HSE06 gives the (V_Si–O_C) defect complex in 4H-SiC in P6_3mc, No. 186 (4H polytype, charge +1, spin 3/2, on the hexagonal site of C and the quasi-cubic site of Si, about Cs symmetry, nucleus: C with 4 Si at 1.86 to 1.95 Å, 3.12 Å from the atom with the most spin) (remark: a state with opposed spins is lower; not HSE06's ground state) an isotropic ¹³C hyperfine coupling constant of 11.2 MHz, an axial component b of the carbon-13 hyperfine tensor (A∥ = a + 2b) of -0.88 MHz, a local spin population from Voronoi analysis of 0.046 electrons, a local s-channel spin population (PAW-sphere projection) of 0.005 electrons and a spin-up minus spin-down p occupation in the atom's PAW sphere of 0.026 electrons.
PBEsol on HSE06 geometries gives an O_C center in C in Fd-3m, No. 227 (charge -1, spin 1/2, about Cs symmetry, nucleus: C with 4 C at 1.54 to 1.55 Å, 2.51 Å from the atom with the most spin, mean of 2 alike) an isotropic ¹³C hyperfine coupling constant of 17.3 MHz, an axial component b of the carbon-13 hyperfine tensor (A∥ = a + 2b) of 1.19 MHz and a local spin population from Voronoi analysis of 0.008 electrons.